DFT results

Compound	Symmetry	System	Method	Remark	Result
NiF$_{4}$	#64	no spin	r²SCAN+U	-	ΔH$_{f}$ -1.4 eV per atom
fluorite-type NbH$_{2}$	#225	compare: elements	BEEF-vdW	-	DFT formation energy E$_{form}$ (BEEF-vdW) -0.126 eV per atom; standard deviation σ$_{BEEF}$ of the formation energy E$_{f}$ 0.088 eV per atom
YVI6	R3	-	r²SCAN+rVV10	-	mean atomic volume 38 Å³ per atom
Be$_{2}$V$_{3}$F$_{13}$	#166	-	HSE06, on the structure from r²SCAN+U, of the electrons alone, at long wavelengths	-	n (HSE06) 1.306; HSE06 birefringence 0.069
perovskite NdMnO$_{3}$	-	-	r²SCAN+U+rVV10	4f moments left out; the magnetic order is undecided	net spin moment 0.8 Bohr magnetons per atom
IrCl₂F₄	P1̄	-	DFT-HSE06	-	ΔH$_{f}$ -1.1 eV per atom
CsTlCr$_{2}$Cl$_{6}$	#9	-	r²SCAN+U+rVV10	-	ΔE vs. competing phases 7 meV/atom
NiMn2Cr2O8	P1	-	DFT-r2SCAN	-	mean atomic volume 9 Å³ per atom